Calculated properties

Compound; Space group; System; measured; Functional; Remark; Result
Sn₂Cd₂Se₃Te; #123; -; -; DFT (LDA); -; DOS near EF (about ±0.2 eV) 0.185 states/eV per atom
Zn2LaTaN4; I-4m2; -; -; MACE-MPA-0 (machine-learned potential); -; E_form -0.58 eV/atom
AlNbAs₂I₂; -; sheet; -; HSE06@PBE; -; computed minimum direct energy gap 1.381 eV
delta′-dititanium nitride; -; under biaxial strain of -0.8% in the (001) plane; -; DFT (PBE); -; strain component in the direction normal to (001) 0.469 %
GeSi₃; #156; -; -; hybrid DFT (HSE06); -; computed VBM–CBM gap 1.01 eV
Y₂HfTiO₇; #8; under biaxial strain of -3% in the (010) plane; -; rSCAN; -; computed VBM–CBM gap 4.54 eV
Hf₃TiO₈; #221; -; -; DFT (r2SCAN); -; V/N 10.3 Å3/atom
Ti₂Pt₂SiGe; #115; -1.2% uniaxial strain parallel to [100]; -; DFT (PBE); -; "ΔE vs. the undeformed cell 1.474 meV atom⁻¹; stress along the uniaxial loading direction (positive for tension) -2.180 GPa"
GaAlSe₃; #74; -; -; DFT (PBEsol); -; DOS near EF (about ±0.2 eV) 0.207 states/eV per atom
B20 MnSi; P213; +1% biaxial strain in the (111) plane; unstrained MnSi (P213): saturation moment per atom = 0.2 μB (magnetization measurement); DFT (PBE); -; net magnetic moment μ 0.49 μB/atom
NbCrN₂; #156; in the NbVN₂ lattice; -; DFT (PBE); -; "DOS near EF (about ±0.2 eV) 0.570 states/eV per atom; average vF 2.812 10⁵ m/s; spin polarization near the Fermi level 6.02 %; highest spin moment of any atom 1.816 μB"
In2AlAsSb2; P3m1; on the lattice of In2GaAsSb2; -; hybrid DFT (HSE06); -; computed VBM–CBM gap 0.00 eV
RhCo; #187; under biaxial strain of +2% in the (0001) plane; -; DFT (LDA); doubtful; "ΔE vs. the undeformed cell 14.85 meV atom⁻¹; average in-plane normal stress (+ tensile, − compressive) 9.571 GPa"
CdZn₂O₃; #8; -1% uniaxial strain parallel to [010]; -; PET-OMat-S (machine-learned potential); -; "ΔE vs. the undeformed cell 0.429 meV atom⁻¹; stress along the uniaxial loading direction (positive for tension) -0.986 GPa"
NbMnC; #30; -; -; DFT (r2SCAN); -; "DOS near EF (about ±0.4 eV) 0.483 states/eV per atom; spin polarization near the Fermi level 7.02 %; highest spin moment of any atom 2.431 μB"
manganese diiodide (MnI₂); #12; +1.2% uniaxial strain parallel to [010]; -; mBJ; doubtful; electron band mass 1.57 m₀